Computed values

CaMg3Al8 in P3m1, Ga substituting for Al (site 4 of 4), 1 in 24 by BEEF-vdW (remark: doubtful: it includes the strain energy of another functional's geometry) → substitution energy -0.11 eV
orthorhombic Al2NP in Pmc2_1, no. 26, substitutional oxygen impurity at the nitrogen site (O(N)), substituted fraction x = 1/16 by r2SCAN+D3(BJ)-ATM → substitution energy -0.92 eV
orthorhombic Zn7PtSr2 in C222, no. 21, substitutional gold impurity at the zinc site (Au(Zn)) (site 4 of 5), substituted fraction x = 1/21 by r2SCAN+rVV10 (remark: doubtful: it includes the strain energy of another functional's geometry) → substitution energy -0.83 eV
tetragonal ZnPd8Mg2 in P4/mmm, no. 123, substitutional lithium impurity at the palladium site (Li(Pd)) (site 1 of 3), substituted fraction x = 1/32 by HSE06 → substitution energy -0.62 eV
rhombohedral Ag3NO3Se in R3c, no. 161, substitutional germanium impurity at the selenium site (Ge(Se)), substituted fraction x = 1/4 by rev-vdW-DF2 (remark: doubtful: it includes the strain energy of another functional's geometry) → substitution energy -1.73 eV
NbW5Mo2 in I4/mmm, Sc substituting for Nb, 1 in 4 by PBEsol → substitution energy 0.69 eV
orthorhombic BaSe3 in Cmcm, no. 63, substitutional phosphorus impurity at the selenium site (P(Se)) (5-fold site), substituted fraction x = 1/24 by SevenNet-0 (machine-learned potential) → substitution energy 1.51 eV
orthorhombic Pt2TiZrSi2 in Pmc2_1, no. 26, substitutional nickel impurity at the platinum site (Ni(Pt)) (next to 2 Pt, 4 Si, 4 Ti and 2 Zr), substituted fraction x = 1/8 by PBEsol → substitution energy 0.60 eV
trigonal BaSbAs in P3m1, no. 156, substitutional aluminum impurity at the arsenic site (Al(As)), substituted fraction x = 1/9 by r2SCAN+rVV10 (remark: doubtful: the cells may differ in a second way, such as a distortion that only some of them made, so their differences needn't come from the stated change) → substitution energy 0.53 eV
monoclinic Sn7Fe2La3 in P2/m, no. 10, substitutional yttrium impurity at the lanthanum site (Y(La)) (next to 4 Fe and 10 Sn), substituted fraction x = 1/6 by PBEsol → substitution energy 0.45 eV
tetragonal Zn4Cu4Hf in I4/mmm, no. 139, substitutional indium impurity at the zinc site (In(Zn)), substituted fraction x = 1/12 by PBEsol → substitution energy 0.38 eV
trigonal AlIn3N4 in P3m1, no. 156, substitutional lead impurity at the indium site (Pb(In)) (site 1 of 6), substituted fraction x = 1/18 by HSE06 (remark: doubtful: it includes the strain energy of another functional's geometry) → substitution energy 2.31 eV
hexagonal CuY3SiS7 in P6_3, no. 173, substitutional bromine impurity at the sulfur site (Br(S)) (site 2 of 3), substituted fraction x = 1/14 by PBEsol → substitution energy 1.55 eV
Zr6AlTe2 in P31m, Br substituting for Te, 1 in 6 by r2SCAN → substitution energy 1.75 eV
D0c AlPt3, substitutional nickel impurity at the platinum site (Ni(Pt)) (site 1 of 2), substituted fraction x = 1/24 by PET-OMat-S (machine-learned potential) → substitution energy 0.36 eV
monoclinic Zn2SSe in Pm, no. 6, substitutional phosphorus impurity at the selenium site (P(Se)) (site 2 of 4), substituted fraction x = 1/8 by r2SCAN+rVV10 → substitution energy 2.14 eV
tetragonal NiRh2MgC in P4/mmm, no. 123, substitutional cobalt impurity at the rhodium site (Co(Rh)), substituted fraction x = 1/12 by PBEsol → substitution energy 0.51 eV
orthorhombic PbO2 in Pnma, no. 62, substitutional niobium impurity at the lead site (Nb(Pb)), substituted fraction x = 1/8 by vdW-DF-cx (remark: doubtful: it includes the strain energy of another functional's geometry) → substitution energy -7.06 eV
tetragonal AgPt2 in I4/mmm, no. 139, substitutional palladium impurity at the platinum site (Pd(Pt)), substituted fraction x = 1/18 by PET-OMat-S (machine-learned potential) → substitution energy -0.14 eV
1T-PtS2, substitutional niobium impurity at the platinum site (Nb(Pt)), substituted fraction x = 1/9 by SevenNet-l3i5 (machine-learned potential) (remark: doubtful: it includes the strain energy of another functional's geometry) → substitution energy -1.62 eV
Ta2WMo in F-43m, Ag substituting for Mo, 1 in 8 by r2SCAN+SOC (remark: doubtful) → substitution energy 2.28 eV
orthorhombic Pt3IrCa2Si4 in C222, no. 21, substitutional zirconium impurity at the calcium site (Zr(Ca)), substituted fraction x = 1/6 by LDA (remark: doubtful: it includes the strain energy of another functional's geometry) → substitution energy 0.37 eV
MnBiNbO5 in P1, Pb substituting for Bi, 1 in 4 by BEEF-vdW (remark: doubtful: it includes the strain energy of another functional's geometry) → substitution energy -0.26 eV
AgIn3As2Te2 in P-4m2, Sn substituting for In (next to 2 As and 2 Te), 1 in 12 by PBEsol (remark: doubtful) → substitution energy 0.57 eV